Relaxed structures from a DFT study of Ruddlesden-Popper Sr4Ti3O10 with 2 K for Sr and 2 Ta for Ti in 2 formula units; lowest arrangement found, stress-free

They can include metastable forms, forms that only their symmetry keeps from distorting, and reference structures, such as a clean host or a free molecule. Many lattices were held, and may come from another functional. Learned potentials proposed many of the starting structures, and made any amorphous part.

A crystal, started in the Ruddlesden–Popper n = 3 structure (KSr3TaTi2O10), loosely relaxed in PBEsol with the lattice free:
{"group": "C2", "cell": {"a": 5.517, "b": 28.792, "c": 5.517, "beta": 90.0}, "sites": [["K", "2a", 0, 0.2052, 0], ["K", "2b", 0, 0.7045, 0.5], ["O", "2a", 0, 0.294, 0], ["O", "2a", 0, 0.4295, 0], ["O", "2a", 0, 0.5636, 0], ["O", "2a", 0, 0.7051, 0], ["O", "2b", 0, 0.0664, 0.5], ["O", "2b", 0, 0.2073, 0.5], ["O", "2b", 0, 0.7927, 0.5], ["O", "2b", 0, 0.9294, 0.5], ["O", "4c", 0.2041, 0.4975, 0.7043], ["O", "4c", 0.2043, 0.9975, 0.7959], ["O", "4c", 0.2359, 0.8607, 0.2379], ["O", "4c", 0.238, 0.3608, 0.264], ["O", "4c", 0.2457, 0.6332, 0.252], ["O", "4c", 0.248, 0.1332, 0.2457], ["Sr", "2a", 0, 0.0709, 0], ["Sr", "2a", 0, 0.7956, 0], ["Sr", "2a", 0, 0.9262, 0], ["Sr", "2b", 0, 0.2962, 0.5], ["Sr", "2b", 0, 0.4263, 0.5], ["Sr", "2b", 0, 0.5709, 0.5], ["Ta", "2b", 0, 0.142, 0.5], ["Ta", "2b", 0, 0.9977, 0.5], ["Ti", "2a", 0, 0.3594, 0], ["Ti", "2a", 0, 0.4996, 0], ["Ti", "2a", 0, 0.6433, 0], ["Ti", "2b", 0, 0.8569, 0.5]]}

A crystal, started in the Ruddlesden–Popper n = 3 structure (KSr3TaTi2O10), loosely relaxed in PBEsol with the lattice free:
{"group": "C222_1", "cell": {"a": 5.493, "b": 29.063, "c": 5.495}, "sites": [["K", "4b", 0, 0.0437, 0.25], ["O", "4b", 0, 0.0448, 0.75], ["O", "4b", 0, 0.1829, 0.75], ["O", "4b", 0, 0.3173, 0.75], ["O", "4b", 0, 0.4586, 0.75], ["O", "8c", 0.1901, 0.2497, 0.0599], ["O", "8c", 0.2423, 0.387, 0.495], ["O", "8c", 0.2471, 0.3869, 0.0002], ["Sr", "4b", 0, 0.1715, 0.25], ["Sr", "4b", 0, 0.3268, 0.25], ["Sr", "4b", 0, 0.4532, 0.25], ["Ta", "4b", 0, 0.2502, 0.75], ["Ti", "4b", 0, 0.1059, 0.75], ["Ti", "4b", 0, 0.3952, 0.75]]}

A crystal, started in the Ruddlesden–Popper n = 3 structure (KSr3TaTi2O10), loosely relaxed in PBEsol with the lattice free:
{"group": "Cc", "cell": {"a": 28.603, "b": 5.537, "c": 5.539, "beta": 90.19}, "sites": [["K", "4a", 0.4569, 0.2502, 0.0005], ["O", "4a", 0.0448, 0.2398, 0.4907], ["O", "4a", 0.1112, 0.4889, 0.7564], ["O", "4a", 0.1138, 0.0102, 0.2349], ["O", "4a", 0.1811, 0.2594, 0.4937], ["O", "4a", 0.2477, 0.0132, 0.7589], ["O", "4a", 0.2498, 0.487, 0.2328], ["O", "4a", 0.317, 0.2438, 0.497], ["O", "4a", 0.3832, 0.4688, 0.7805], ["O", "4a", 0.3842, 0.0317, 0.2176], ["O", "4a", 0.4559, 0.2512, 0.5005], ["Sr", "4a", 0.0479, 0.2472, 0.0049], ["Sr", "4a", 0.1799, 0.2503, 0.0041], ["Sr", "4a", 0.3127, 0.2486, 0.0015], ["Ta", "4a", 0.3895, 0.2498, 0.5], ["Ti", "4a", 0.11, 0.2496, 0.5053], ["Ti", "4a", 0.2473, 0.251, 0.5051]]}

A crystal, started in the Ruddlesden–Popper n = 3 structure (KSr3TaTi2O10), loosely relaxed in PBEsol with the lattice free:
{"group": "C2", "cell": {"a": 5.517, "b": 28.864, "c": 5.517, "beta": 90.06}, "sites": [["K", "2a", 0, 0.2134, 0], ["K", "2a", 0, 0.801, 0], ["O", "2a", 0, 0.304, 0], ["O", "2a", 0, 0.4403, 0], ["O", "2a", 0, 0.5762, 0], ["O", "2a", 0, 0.713, 0], ["O", "2b", 0, 0.0749, 0.5], ["O", "2b", 0, 0.2165, 0.5], ["O", "2b", 0, 0.8004, 0.5], ["O", "2b", 0, 0.939, 0.5], ["O", "4c", 0.2051, 0.008, 0.2082], ["O", "4c", 0.2084, 0.5079, 0.2949], ["O", "4c", 0.2196, 0.3712, 0.7222], ["O", "4c", 0.2303, 0.8723, 0.7726], ["O", "4c", 0.245, 0.6446, 0.7416], ["O", "4c", 0.2499, 0.1445, 0.7467], ["Sr", "2a", 0, 0.0845, 0], ["Sr", "2a", 0, 0.9387, 0], ["Sr", "2b", 0, 0.303, 0.5], ["Sr", "2b", 0, 0.4389, 0.5], ["Sr", "2b", 0, 0.5828, 0.5], ["Sr", "2b", 0, 0.7098, 0.5], ["Ta", "2a", 0, 0.509, 0], ["Ta", "2b", 0, 0.8687, 0.5], ["Ti", "2a", 0, 0.3658, 0], ["Ti", "2a", 0, 0.6512, 0], ["Ti", "2b", 0, 0.0119, 0.5], ["Ti", "2b", 0, 0.1523, 0.5]]}

A crystal, started in the Ruddlesden–Popper n = 3 structure (2 K, 20 O, 6 Sr, 2 Ta and 4 Ti atoms), loosely relaxed in PBEsol with the lattice free:
34
Lattice="3.912 3.912 0.0031 3.9153 -3.9154 -0.0008 -1.9601 -1.9629 -14.3366" pbc="T T T"
O 1.806 -3.926 -14.289
O 3.898 -2.106 -14.296
O 2.075 -0.014 -14.275
Ti 1.945 -1.961 -14.209
O -0.017 -1.834 -14.248
Sr 3.899 -3.918 -12.368
Sr 3.899 -0.009 -12.373
O 1.968 -1.975 -12.345
O 5.824 -1.967 -12.309
O 2.103 -3.915 -10.395
O -0.01 -2.187 -10.397
O 1.776 -0.016 -10.398
Ta 5.855 -1.963 -10.295
O 3.889 -1.734 -10.342
Ti 1.942 -1.958 -10.229
K 3.898 -3.913 -8.36
O 1.909 -1.979 -8.439
Sr 3.908 0.014 -8.437
O 1.962 1.937 -8.316
K 1.944 -1.958 -5.86
O 3.916 -0.013 -5.9
O 3.891 -3.913 -5.781
Sr 5.858 -1.96 -5.78
Ti 3.902 -3.916 -3.991
Ta 3.901 -0.004 -3.921
O 3.672 1.96 -3.854
O 4.13 -1.968 -3.843
O 1.937 -0.165 -3.839
O 5.865 0.16 -3.802
Sr 1.944 -1.954 -1.851
O 0.01 -0.012 -1.874
O 3.879 0 -1.907
Sr 5.861 -1.962 -1.844
Ti 7.816 0.001 -0.008

A crystal, started in the Ruddlesden–Popper n = 3 structure (KSr3TaTi2O10), relaxed in PBEsol with the lattice free:
{"group": "C2", "cell": {"a": 5.519, "b": 28.725, "c": 5.52, "beta": 90.0}, "sites": [["K", "2a", 0, 0.1996, 0], ["K", "2b", 0, 0.6999, 0.5], ["O", "2a", 0, 0.2883, 0], ["O", "2a", 0, 0.4246, 0], ["O", "2a", 0, 0.5612, 0], ["O", "2a", 0, 0.7011, 0], ["O", "2b", 0, 0.0605, 0.5], ["O", "2b", 0, 0.2021, 0.5], ["O", "2b", 0, 0.7889, 0.5], ["O", "2b", 0, 0.9257, 0.5], ["O", "4c", 0.2041, 0.9929, 0.7937], ["O", "4c", 0.2063, 0.4929, 0.7041], ["O", "4c", 0.2372, 0.3562, 0.2623], ["O", "4c", 0.2376, 0.8562, 0.2372], ["O", "4c", 0.2455, 0.6286, 0.2517], ["O", "4c", 0.2484, 0.1286, 0.2455], ["Sr", "2a", 0, 0.0664, 0], ["Sr", "2a", 0, 0.7906, 0], ["Sr", "2a", 0, 0.9216, 0], ["Sr", "2b", 0, 0.291, 0.5], ["Sr", "2b", 0, 0.4217, 0.5], ["Sr", "2b", 0, 0.5664, 0.5], ["Ta", "2a", 0, 0.4942, 0], ["Ta", "2b", 0, 0.1365, 0.5], ["Ti", "2a", 0, 0.3528, 0], ["Ti", "2a", 0, 0.639, 0], ["Ti", "2b", 0, 0.8538, 0.5], ["Ti", "2b", 0, 0.9933, 0.5]]}

A crystal, started in the Ruddlesden–Popper n = 3 structure (KSr3TaTi2O10), relaxed in r2SCAN+rVV10 with the lattice free:
{"group": "C2", "cell": {"a": 5.526, "b": 28.751, "c": 5.526, "beta": 90.0}, "sites": [["K", "2a", 0, 0.1995, 0], ["K", "2b", 0, 0.6998, 0.5], ["O", "2a", 0, 0.2883, 0], ["O", "2a", 0, 0.4247, 0], ["O", "2a", 0, 0.5611, 0], ["O", "2a", 0, 0.7011, 0], ["O", "2b", 0, 0.0606, 0.5], ["O", "2b", 0, 0.2021, 0.5], ["O", "2b", 0, 0.7889, 0.5], ["O", "2b", 0, 0.9258, 0.5], ["O", "4c", 0.2071, 0.9929, 0.791], ["O", "4c", 0.209, 0.4929, 0.7071], ["O", "4c", 0.2417, 0.3562, 0.2579], ["O", "4c", 0.2421, 0.8562, 0.2417], ["O", "4c", 0.2463, 0.6288, 0.2513], ["O", "4c", 0.2487, 0.1288, 0.2463], ["Sr", "2a", 0, 0.0662, 0], ["Sr", "2a", 0, 0.7901, 0], ["Sr", "2a", 0, 0.9216, 0], ["Sr", "2b", 0, 0.2905, 0.5], ["Sr", "2b", 0, 0.4216, 0.5], ["Sr", "2b", 0, 0.5663, 0.5], ["Ta", "2a", 0, 0.4942, 0], ["Ta", "2b", 0, 0.1365, 0.5], ["Ti", "2a", 0, 0.3528, 0], ["Ti", "2a", 0, 0.639, 0], ["Ti", "2b", 0, 0.8537, 0.5], ["Ti", "2b", 0, 0.9933, 0.5]]}

A crystal, started in the Ruddlesden–Popper n = 3 structure (KSr3TaTi2O10), relaxed in LDA with the lattice free:
{"group": "C2", "cell": {"a": 5.466, "b": 28.425, "c": 5.466, "beta": 90.0}, "sites": [["K", "2a", 0, 0.1996, 0], ["K", "2b", 0, 0.6999, 0.5], ["O", "2a", 0, 0.2877, 0], ["O", "2a", 0, 0.4244, 0], ["O", "2a", 0, 0.5617, 0], ["O", "2a", 0, 0.7017, 0], ["O", "2b", 0, 0.0608, 0.5], ["O", "2b", 0, 0.2029, 0.5], ["O", "2b", 0, 0.7884, 0.5], ["O", "2b", 0, 0.9256, 0.5], ["O", "4c", 0.2004, 0.993, 0.7967], ["O", "4c", 0.2033, 0.493, 0.7004], ["O", "4c", 0.2375, 0.3561, 0.262], ["O", "4c", 0.238, 0.8561, 0.2375], ["O", "4c", 0.2443, 0.6287, 0.2519], ["O", "4c", 0.2482, 0.1287, 0.2443], ["Sr", "2a", 0, 0.0665, 0], ["Sr", "2a", 0, 0.7901, 0], ["Sr", "2a", 0, 0.9212, 0], ["Sr", "2b", 0, 0.2906, 0.5], ["Sr", "2b", 0, 0.4213, 0.5], ["Sr", "2b", 0, 0.5666, 0.5], ["Ta", "2a", 0, 0.4942, 0], ["Ta", "2b", 0, 0.1367, 0.5], ["Ti", "2a", 0, 0.3526, 0], ["Ti", "2a", 0, 0.6391, 0], ["Ti", "2b", 0, 0.8536, 0.5], ["Ti", "2b", 0, 0.9933, 0.5]]}
